Computed values

- Mn5SbTe2 in I4/mmm: r2SCAN+rVV10 (remark: doubtful: it relaxed to a cell whose proportions differ from the given one's by over 8%) elastic constant C13 12.46 GPa, elastic constant C33 37.78 GPa, elastic constant C44 18.47 GPa, largest on-site spin moment 4.001 Bohr magnetons, Poisson's ratio (Voigt–Reuss–Hill average) 0.123
- tetragonal HfCoGe₂ in P4/nmm, no. 129, +4.5% biaxial strain in the (110) plane, other dimensions held: DFT-PBEsol DOS within ~0.2 eV of EF 0.597 states/eV per atom, strain energy per atom 59.88 meV per atom, average in-plane stress (tensile positive) 12.37 GPa
- monoclinic ZnTa₂O₆ in C2/m, no. 12, on the lattice of CdTa2O6: DFT-r2SCAN min. optical phonon freq. at Γ (imag. as negative) -119.5 cm-1, mean clamped-ion dielectric constant 4.143, directionally averaged long-wavelength refractive index 2.035
- monoclinic ordered Hg₀.₇₅Zn₀.₂₅S₀.₇₅Te₀.₂₅ in Pm, no. 6, on the lattice of Cd3ZnS3Te: SevenNet-0 (machine-learned potential) min. optical phonon freq. at Γ (imag. as negative) 23.66 cm-1
- orthorhombic KLi₂F₃ in Immm, no. 71, +0.8% biaxial strain in the (010) plane: DFT-PBEsol strain energy per atom 0.368 meV per atom, average in-plane stress (tensile positive) 0.630 GPa
- trigonal In₂AlSb₃ in P3m1, no. 156: DFT-HSE06 cell volume per atom 33.1 Å³/atom
- rhombohedral ordered In₀.₅GaAl₀.₅O₃ in R3̄, no. 148: QSGW calculated electronic band gap 5.94 eV
- MgVRh2 in P4/mmm: DFT-HSE06 DOS within ~0.2 eV of EF 0.526 states/eV per atom, mean Fermi velocity ⟨vF⟩ 4.306 10⁵ m/s